ionizing collision of an electron with a free GaFI molecule producing GaI + F⁺ + 2e by ωB97M-V//ωB97X-D3(BJ) (remark: not checked against measurements) -> 0 K thermochemical limit for the reaction 20.66 eV
gas-phase electron-impact dissociative ionization e + AsF₂Br → AsFBr⁺ + F + 2e by CCSD(T)//ωB97X-D3(BJ) (remark: not checked against measurements) -> 0 K thermochemical limit for the reaction 13.37 eV